Calculated properties

Within HSEsol, GaBS3 in Cc, No. 9 is found to have a theoretical direct band gap of 3.34 eV, a crystal density of 3.46 g cm⁻³ and an energy relative to competing phases of 51 meV per atom.
Within HSE06, RbNaCu2O4 in Cmmm, No. 65 is found to have a theoretical direct band gap of 3.11 eV.
strontium hexafluorosilicate in Fm-3m, No. 225 was studied in HSE06, where its theoretical direct band gap equals 9.32 eV.
Within HSE06, K4VSb3O12 in R-3m, No. 166 is found to have a theoretical direct band gap of 3.31 eV.
Within HSE06, silver aluminium sulfide in P-4m2, No. 115 is found to have a theoretical direct band gap of 2.69 eV and a crystal density of 3.87 g cm⁻³. Experimentally, AgAlS2 (chalcopyrite, I-42d) has a band gap of 3.13 eV and a density of 3.94 g/cm³.
NaPb2IO6 in Fm-3m was studied in HSE06, where its theoretical direct band gap equals 4.27 eV.
Within r²SCAN, PbFeO(BO3) in Pnma is found to have a theoretical direct band gap of 2.01 eV.
Within HSE06, LiInP2Se6 in C2, No. 5 is found to have a theoretical direct band gap of 2.22 eV.
Pb2CdO2Cl2 in C2/m was studied in HSE06, where its theoretical direct band gap equals 3.69 eV, its crystal density equals 6.53 g cm⁻³ and its energy relative to competing phases equals -33 meV per atom.
SrHfF6 in R-3m, No. 166 was studied in HSE06, where its theoretical direct band gap equals 9.07 eV.
Cs2Tl3I5Br2 in P4/mmm was studied in HSE06, where its theoretical direct band gap equals 1.31 eV.
arsenic in P-3m1, No. 164 was studied in r²SCAN, where its theoretical direct band gap equals 1.07 eV. Measurements on As (black arsenic, Cmce) find a band gap of 0.3 eV (direct, bulk).